CoMnV4O12 (P1, triclinic), (010) surface, outermost layer O (out of VO), subsurface V (out of VO) and O, from the bulk band edges
functional: r2SCAN+U
IP: 7.69 eV